{"compound": "Mn-Rh compound MnRh", "space_group": "Pm-3m", "system": "(110)-plane biaxial strain: +2.4%", "method": "PBEsol", "computed band gap [eV]": 0.00}
{"compound": "ordered Sn0.5Ge0.5Se0.5Te0.5", "space_group": "P4mm", "system": "P = 3 GPa", "method": "PBEsol", "lowest optical phonon frequency at Γ (imaginary shown as negative) [cm⁻¹]": 38.25}